Simulation summary

With PET-OMat-S+D3(BJ) (machine-learned potential), we obtain for rhombohedral sodium iridium selenide (NaIrSe2) in R-3m a second-order elastic constant C44 of 30.16 GPa, a Hill-averaged Poisson ratio of 0.269, a polycrystalline longitudinal sound velocity of 3.880 km s⁻¹, a polycrystalline transverse sound velocity of 2.181 km s⁻¹ and an elastic-constant Debye temperature T_D of 266.7 K.
With PET-OMat-S (machine-learned potential), we obtain for tetragonal ordered Ti2.5Hf0.5Sb in P-4m2 a second-order elastic constant C44 of 12.11 GPa, a Hill-averaged Poisson ratio of 0.385, a polycrystalline longitudinal sound velocity of 4.362 km s⁻¹, a polycrystalline transverse sound velocity of 1.888 km s⁻¹ and an elastic-constant Debye temperature T_D of 240.3 K.
With SevenNet-0 (machine-learned potential), we obtain for tetragonal ordered Sn0.375Si0.625 in I-42m a second-order elastic constant C44 of 26.05 GPa, a Hill-averaged Poisson ratio of 0.338, a Vickers hardness (empirical model) of 3.310 GPa, a polycrystalline longitudinal sound velocity of 4.689 km s⁻¹, a polycrystalline transverse sound velocity of 2.322 km s⁻¹ and an elastic-constant Debye temperature T_D of 264.1 K.
With PET-OMat-S (machine-learned potential), we obtain for tetragonal Y-Zr-Pt compound YZrPt in P4/nmm a second-order elastic constant C44 of 19.85 GPa, a Hill-averaged Poisson ratio of 0.372, a polycrystalline longitudinal sound velocity of 3.693 km s⁻¹, a polycrystalline transverse sound velocity of 1.666 km s⁻¹ and an elastic-constant Debye temperature T_D of 192.8 K.
Calculations on trigonal TaTi2SiC4 in P3m1 with PET-OMat-S (machine-learned potential) yield a second-order elastic constant C44 of 66.21 GPa, a Hill-averaged Poisson ratio of 0.335, a polycrystalline longitudinal sound velocity of 6.808 km s⁻¹, a polycrystalline transverse sound velocity of 3.393 km s⁻¹ and an elastic-constant Debye temperature T_D of 483.8 K.
With PET-OMAD-S (machine-learned potential), we obtain for tetragonal Sc4CS3 in I4/mmm a second-order elastic constant C44 of 50.88 GPa, a Hill-averaged Poisson ratio of 0.223, a polycrystalline longitudinal sound velocity of 7.335 km s⁻¹, a polycrystalline transverse sound velocity of 4.380 km s⁻¹ and an elastic-constant Debye temperature T_D of 572.6 K.
With DFT (PBEsol), we obtain for rhombohedral ordered Mg0.25Cd0.5Zn0.25O in R3m a second-order elastic constant C44 of 15.09 GPa, a Hill-averaged Poisson ratio of 0.405, a polycrystalline longitudinal sound velocity of 5.026 km s⁻¹, a polycrystalline transverse sound velocity of 2.013 km s⁻¹ and an elastic-constant Debye temperature T_D of 282.6 K.
With PET-MAD-S 1.6 (machine-learned potential), we obtain for rhombohedral ordered HgS0.6Se0.4 in R3m a second-order elastic constant C44 of 10.94 GPa, a Hill-averaged Poisson ratio of 0.379, a polycrystalline longitudinal sound velocity of 2.994 km s⁻¹, a polycrystalline transverse sound velocity of 1.320 km s⁻¹ and an elastic-constant Debye temperature T_D of 146.9 K.